DFT results

- PS2Se2Y in P-1: r2SCAN+rVV10 effective mass of electrons in the layer plane 0.81 mₑ, conduction-band density-of-states effective mass 1.6 mₑ, effective density of states in the conduction band at 300 K 5.2e+19 cm⁻³, energy offset of the second conduction band from the first 0.33 eV, effective mass of a hole (m*h) 1.6 mₑ, mh* (∥ layers) 1.6 mₑ
- AlMgPd in Imma: DFT (r2SCAN) reflectance (λ = 450 nm) 55 %, reflectance (λ = 550 nm) 60 %, reflectance (λ = 633 nm) 62 %, reflectance (λ = 650 nm) 61 %